Calculated properties

Compound & Symmetry & Case & Functional & Remark & Result \\
\hline
nitrogen at the coincidence interface joining Ru(0001) to a graphene bilayer & - & area per solute 0.82 nm², commensurate at 13:16 surface cells, twist angle of 13.9°, in-plane strains of -1% and -1% in the graphene & rev-vdW-DF2 & the same calculation in r2SCAN missed its lab check; an idealized interface, with no sites tried inside the graphene & solute-induced change in the work of separation per solute atom in the Rice-Wang model, solute on the Ru side after fracture (negative = embrittling) -1.18 eV \\
4H-SiC & - & substitutional vanadium on the C site, 4H structure, k-site C replaced by V at 1x10^20 cm^-3, charge-neutral, spin state 2S = 3, relaxed to an off-site interstitial-plus-vacancy-type configuration, average over all directions & r²SCAN + T-matrix and Boltzmann transport & this method missed its lab check; leaves out scattering by the defect's spin or reorientation & phonon thermal conductivity at 300 K with the defect's mass mismatch but unchanged force constants 252 W/(m K); lattice thermal conductivity κ$_{L}$ at 300 K including only the force-constant perturbation of the defect 202 W/(m K) \\
Sc-doped wurtzite GaN with Sc on 25% of cation sites & - & (0001) thin film, +2% epitaxial strain, one Ga$_{36}$Sc$_{12}$N$_{48}$ SQS supercell, lowest unconstrained path found for ferroelectric switching of 48 f.u. & HSE06 on r²SCAN+rVV10 geometries & not checked against measurements & polarization switching barrier 79.6 meV per formula unit \\
Si & - & Si$_{\mathrm{i}}$, charge -1, C2v symmetry, local vibrational mode: the only one, mainly a stretch of Si-Si & RPBE at r²SCAN's lattice & - & harmonic frequency calculated in the 64-atom host supercell with one k-point 538 cm^-1 \\
HF-mediated Si–N bond scission in the SiCN model cluster Si(CH$_{3}$)$_{3}$-NHSiH$_{3}$ in water & - & associative attack at 1 molar etchant, with 3 more water molecules included explicitly & ωB97M-V/SMD//B3LYP-D4 & this method missed its lab check; ωB97M-V's Si-N barriers are far below those from measured etch rates & Gibbs energy of activation at 25 °C taken as the largest increase from the reactants or any preceding minimum 41.7 kJ mol⁻¹; decadic logarithm of the Eyring–Polanyi rate per bond in s⁻¹ at 25 °C with etchant at 1 mol dm⁻³ 5.5; log_10 of the per-bond second-order Eyring rate constant (M⁻¹ s⁻¹) at 25 °C in the dilute limit 5.5 \\
cyclo[CH(SiCl$_{2}$)CHCHCHCH]* ⟶ (Cp)* + SiCl$_{2}$* on CoSi(100) with mixed Co/Si termination & - & - & optB88-vdW//rev-vdW-DF2 & the same calculation in rev-vdW-DF2 missed its lab check & E$_{TS}$ − E$_{IS}$, with the adsorbed reactant as initial state 0.61 eV \\
CH$_{4}$ on H-precovered Ru(0001) at one monolayer, H in fcc hollows & - & adsorbed without dissociation, 0.99/nm² & r²SCAN+rVV10 & - & shortest nonbonded H···Ru distance between adsorbate H and surface Ru 3.55 Å; maximum change in C–H bond length upon adsorption 0.002 Å \\
reaction Cu(acac)2* → Cu(acac)* + acac* on Al-terminated θ-CuAl2(001) precovered with 1.6 acac per nm² & - & 1.83 nm² cell, acac: acetylacetonate & r²SCAN+rVV10//rev-vdW-DF2 & the same calculation in rev-vdW-DF2 missed its lab check on clean surfaces' barriers; the surface itself rearranges; the layer rearranges into a higher form than its reference, and a lower one may exist; it may split as it lands; the barrier may be far too high, as the path may not begin at the reactant's lowest pose; the saddle has no imaginary mode on a rigid slab & E$_{TS}$ − E$_{IS}$, with the adsorbed reactant as initial state 0.58 eV \\
gaseous Ca(OH) & - & name: hydroxocalcium & ωB97M-V//ωB97X-D3(BJ) & - & Ca 4s contribution to the orbital from which the electron is removed in vertical ionisation 87 %; fraction of the vertically ionized orbital outside the occupied free-atom shells 11 %; r.m.s. radius of the orbital that loses an electron on vertical ionisation 2.3 Å \\
a-SiO$_{2}$ with a surface OH coverage of 4.1 per nm² & - & reaction [C4H7O2]* + HfCl4 → Cl* + [C4H7O2]HfCl3 at a full inhibitor layer of butanoic acid (bound by nPrCOOH + OH* → C4H7O2* + H2O; 3.4 per nm²), A = 1.45 nm² per cell & r²SCAN+rVV10 & an unconfirmed saddle; one patch of a glass that a learned potential made; the slab has a lower form & Hf–O distance between the reacting atoms in the transition state 2.53 Å; Cl–Si distance between the reacting atoms in the transition state 2.11 Å; Hf–Cl distance between the reacting atoms in the transition state 3.00 Å; O–Si distance between the reacting atoms in the transition state 2.16 Å \\
monoclinic HfO$_{2}$ & P2$_{1}$/c, #14 & baddeleyite-type, a < b < c setting, β = 100°, relaxed (pure) shear on the (110)[001] slip system & r²SCAN & past the peak, where the crystal may have given way & shear component of the Cauchy stress at an imposed shear strain of 14% 6.96 GPa \\
monoclinic ZrO$_{2}$ & - & C$_{\mathrm{i}}$, charge +3, spin 1/2, about C1 symmetry, nucleus: Zr with 7 O at 2.02 to 2.37 Å, 4.56 Å from the atom with the most spin & HSE06 & this charge is never the stable one; the isotropic part is numerically unsure by about 3 MHz; the isotropic part lacks core polarization & smallest-magnitude principal value of the ⁹¹Zr hyperfine tensor -6.88 MHz; A(⁹¹Zr) principal value (middle in magnitude) -6.94 MHz; largest-magnitude principal value of the ⁹¹Zr hyperfine tensor -9.72 MHz \\
reduced-density amorphous InGaZnO$_{4}$ (ρ = 5.24 g cm⁻³) & - & Ga atom (neighbours O at 1.79, 1.81 and 1.85 Å; H at 1.69 Å; nearest metal Ga at 3.02 Å; 1.69 Å from the defect) at an O vacancy holding one H (charge -1; as H on metal; the missing O was bonded to 2 Ga and 1 Zn; nearest metals Ga at 1.7 Å, Ga at 1.8 Å, Zn at 3.1 Å, Zn at 3.3 Å and In at 3.4 Å) & r²SCAN & such values missed their lab check; a learned potential made the glass; metals trap two of the electrons, and in HSE06 such forms are almost never as stable as charge +1 & quadrupole interaction constant C_Q of the ⁷¹Ga nucleus -15.2 MHz; quadrupolar asymmetry parameter η$_{Q}$ 0.73 \\
cyclic CH(SiCl$_{3}$)CHCHCHCH adsorbed on Si-terminated Mo$_{3}$Si(110) & - & - & r²SCAN+rVV10//rev-vdW-DF2 & the same calculation in rev-vdW-DF2 missed its lab check & E$_{ads}$ (negative if bound) -0.82 eV; formation energy ΔE$_{f}$ with respect to gaseous HCl, SiH$_{4}$, CH$_{4}$ and H$_{2}$ 3.26 eV \\
a-Al$_{2}$O$_{3}$ with a surface OH coverage of 7.2 per nm² & - & reaction [C4H12NSi]* + Mo(MeCp)(CO)2(NO) → [C4H12NSi]Mo(MeCp)(CO)(NO)* + CO (Mo(MeCp)(CO)2(NO) = dicarbonyl(methylcyclopentadienyl)(nitrosyl)molybdenum) at a full inhibitor layer of bis(dimethylamino)dimethylsilane (bound by SiMe2(NMe2)2 + H* → SiC4H12N* + C2H7N; 1.8 per nm²), A = 1.11 nm² per cell & r²SCAN+rVV10 & an unconfirmed saddle; one patch of a glass that a learned potential made; the slab has a lower form & Mo–N distance between the reacting atoms in the transition state 2.65 Å; Mo–C distance between the reacting atoms in the transition state 2.46 Å \\
gas-phase ligand exchange Rh(cod)Cp + Al(CH3)3 → Rh(CH3)(cod) + Al(CH3)2Cp & - & cod: 1,5-cyclooctadiene & PBE0-D3(BJ)//ωB97X-D3(BJ) & not checked against measurements & relative enthalpy ΔH of the singlet TS in step 1 of 2 at 298 K (separated reactants as zero) 59.1 kJ mol⁻¹ \\
polar orthorhombic Hf$_{0.5}$Zr$_{0.5}$O$_{2}$ (space group 29) with cation-site Sc at 6.25% and compensating O vacancies on 1.56% of the O sublattice & - & (111) film with ε$_{xx}$ = ε$_{yy}$ = +1% in the film plane, one quasirandom Hf$_{15}$Zr$_{15}$Sc$_{2}$O$_{63}$ supercell, monodomain, index 1 for the long axis, index 3 for the polarization direction relative to fluorite & r²SCAN+rVV10 & not checked against measurements & stiffness matrix element C11 352 GPa; stiffness matrix element C22 386 GPa; stiffness matrix element C33 388 GPa; stiffness matrix element C23 125 GPa; stiffness matrix element C13 102 GPa; stiffness matrix element C12 135 GPa \\
bare W(110) versus amorphous Si3N4 with 4.3 NH2 and 4.3 NH per nm² & - & initial uptake of tetrakis(dimethylamido)hafnium after the inhibitor (dimethylamino)trimethylsilane (100 Pa; a layer with a one-molecule gap in each cell wherever it stays), precursor at 10 Pa & transition-state theory on r²SCAN+rVV10 (no better than guessing on published processes) & this method missed its lab check on sticking probabilities; first steps on ideal surfaces, not a film's selectivity; one patch of a glass that a learned potential made; the slab has a lower form; this approach missed its lab check on selectivity; uptake on W(110) may be too high & log10 of the uptake rate ratio of W(110) to Si$_{3}$N$_{4}$ at 150 °C 0.8; log10 of the uptake rate ratio of W(110) to Si$_{3}$N$_{4}$ at 250 °C 2.3; log10 of the uptake rate ratio of W(110) to Si$_{3}$N$_{4}$ at 350 °C 3.5 \\
amorphous multicomponent oxide with In, Ga and Zn cations in a mole ratio of 1:2:1 & - & O atom (of a hydroxyl; neighbours In at 2.17 Å (which has 6 O), In at 2.21 Å (6 O), In at 2.63 Å (5 O); H at 0.972 Å; 0.97 Å from the defect) at an O vacancy holding two H (charge +2; as one H on metal and a hydroxyl; the missing O was bonded to 2 In, 1 Ga and 1 Zn; nearest metals Zn at 2.0 Å, Ga at 2.1 Å, In at 2.5 Å, In at 2.9 Å and Ga at 3.2 Å) & HSE06 ΔSCF on r²SCAN geometries & a learned potential made the glass; without the cell's charged background, about 0.2 eV higher per unit of positive charge & core-electron binding energy shift ΔCEBE of O 1s from the O mean in the defect-free film 1.42 eV \\
polar orthorhombic Hf$_{0.5}$Zr$_{0.5}$O$_{2}$ (space group 29) with cation-site Zn at 3.12% and compensating O vacancies on 1.56% of the O sublattice & - & zero external stress, one special quasi-random Zr$_{16}$Hf$_{15}$ZnO$_{63}$ cell, domain-wall-free switching with interchange of the spacer and polar layers & r²SCAN & not checked against measurements & E$_{reversed}$ − E$_{initial}$ (dopants fixed in place) 16.8 meV per formula unit; half the switched polarization along c 48.2 μC cm⁻² \\
atomic F adsorbed on Si-terminated tetragonal MoSi2(112) precovered with 16.9 Si per nm² & - & 1.24 nm² cell & RPBE//rev-vdW-DF2 & the same calculation in rev-vdW-DF2 missed its lab check on clean surfaces; the surface itself rearranges; the layer rearranges into a lower form than its reference; the layer has a lower arrangement that the search missed & E$_{ads}$ (negative if bound) -5.25 eV; ΔΔE_ads vs. clean surface (positive = weaker binding) -0.03 eV \\
gas-phase dissociation PdMe2⁺ → PdMe⁺ + CH3 & - & - & ωB97M-V//ωB97X-D3(BJ) & not checked against measurements & ΔE$_{diss}$(0 K) 1.67 eV \\
Cu–Se pair (neutral atoms, isolated) & - & interaction energy as a fraction of the bare internuclear repulsion, lowest state identified & scalar-relativistic r²SCAN & not checked against measurements & screening function at an interatomic distance of 2 Å -0.000395 \\
HF$_{2}$⁻-induced Si–Si cleavage of SiF$_{3}$-SiH$_{3}$ in water (cluster model for Si) & - & associative attack at 1 molar etchant, with 3 more water molecules included explicitly & ωB97M-V/C-PCM//B3LYP-D4 & this method missed its lab check & Gibbs free energy of the reactant complex relative to the separated reactants at 25 °C 18.3 kJ mol⁻¹; ΔG(INT1, adduct) at 25 °C relative to separated reactants -10.7 kJ mol⁻¹; G$_{rel}$ of the second TS (H transfer and Si–F bond formation, 25 °C, zero at the isolated reactants) 9.5 kJ mol⁻¹; free energy of intermediate 2 (an adduct) with respect to the isolated reactants at 25 °C 3.1 kJ mol⁻¹; Gibbs energy of the third transition state relative to the separated reactants (Si-Si breaks and H transfer, 25 °C) 53.4 kJ/mol; relative Gibbs energy of the post-reaction complex (25 °C, separated reactants as zero) -154.0 kJ mol⁻¹ \\